Calculated properties

formula & space group & system & functional & remark & result \\
\hline
WReSe4 & Cm & isolated sheet, 2 layers thick & PBE+D3(BJ) & - & average nearest-neighbor distance 2.518 angstrom; thickness t measured between outermost atomic centres 10.08 angstrom; mean layer spacing 6.477 angstrom \\
AlIn3Sb2Bi2 & Fmm2 & isolated sheet, thickness 1 layer & PBE+D3(BJ) & - & average nearest-neighbor distance 2.887 angstrom; thickness t measured between outermost atomic centres 3.825 angstrom; a 8.715 angstrom; lattice constant b 9.281 angstrom \\
naquite (FeSi) & - & (001) slab, film thickness 4.4 Å & PBEsol & doubtful & average nearest-neighbor distance 2.295 angstrom; film thickness t from the outermost nuclear positions 2.911 angstrom; smallest interatomic separation 2.280 angstrom \\
beta-Sn & I41/amd & (100) surface, 8.9 Å film & PBE & - & average nearest-neighbor distance 3.049 angstrom; film thickness t from the outermost nuclear positions 5.674 angstrom; smallest interatomic separation 3.019 angstrom \\
InGa3AlAs5 & Imm2 & (010) slab, film thickness 6.1 Å & PBEsol & - & average nearest-neighbor distance 2.475 angstrom; film thickness t from the outermost nuclear positions 4.719 angstrom; smallest interatomic separation 2.442 angstrom \\
Nb2CN & Pmmn & (010) slab, film thickness 6.6 Å & PBEsol & - & average nearest-neighbor distance 2.131 angstrom; film thickness t from the outermost nuclear positions 4.612 angstrom; smallest interatomic separation 2.025 angstrom \\
TiNbC & P3m1 & (11-20) slab, film thickness 7.6 Å & PBEsol & - & average nearest-neighbor distance 2.063 angstrom; film thickness t from the outermost nuclear positions 6.023 angstrom; smallest interatomic separation 2.011 angstrom \\
CoCu3 & Pmmm & (110) slab, film thickness 8.1 Å & PBEsol & - & average nearest-neighbor distance 2.426 angstrom; film thickness t from the outermost nuclear positions 6.177 angstrom; smallest interatomic separation 2.295 angstrom \\
hexagonal antiperovskite Ba3NBi & - & (10-10) slab, film thickness 13.5 Å & PBE & - & average nearest-neighbor distance 2.905 angstrom; film thickness t from the outermost nuclear positions 10.90 angstrom; smallest interatomic separation 2.626 angstrom \\
monoclinic GaAlO3 & C2/m & (100) surface, 11.7 Å film & PBEsol & - & average nearest-neighbor distance 1.846 angstrom; film thickness t from the outermost nuclear positions 9.863 angstrom; smallest interatomic separation 1.811 angstrom \\
ordered Mg0.5Zn0.5Te & Pmc2_1 & (110) slab, film thickness 7.8 Å & PBE & - & average nearest-neighbor distance 2.650 angstrom; film thickness t from the outermost nuclear positions 5.691 angstrom; smallest interatomic separation 2.556 angstrom \\
SrCo2As2 & I4/mmm & (101) slab, film thickness 3.8 Å & PBE & - & average nearest-neighbor distance 2.443 angstrom; film thickness t from the outermost nuclear positions 2.832 angstrom; smallest interatomic separation 2.278 angstrom \\
Al2O3 & Pnnm & (010) slab, film thickness 14.6 Å & PBE & - & average nearest-neighbor distance 1.725 angstrom; film thickness t from the outermost nuclear positions 13.99 angstrom; smallest interatomic separation 1.686 angstrom \\
MnBi & P63/mmc & (11-20) surface, 8.4 Å film & PBEsol & - & average nearest-neighbor distance 2.784 angstrom; film thickness t from the outermost nuclear positions 6.516 angstrom; smallest interatomic separation 2.783 angstrom \\
1T-VTe2 & P-3m1 & isolated sheet, thickness 1 layer & PBE+D3(BJ) & - & average nearest-neighbor distance 2.682 angstrom; thickness t measured between outermost atomic centres 3.508 angstrom; a 3.515 angstrom \\
ZnTe & - & (110) slab, film thickness 10.7 Å & PBEsol & - & average nearest-neighbor distance 2.595 angstrom; film thickness t from the outermost nuclear positions 8.993 angstrom; smallest interatomic separation 2.574 angstrom \\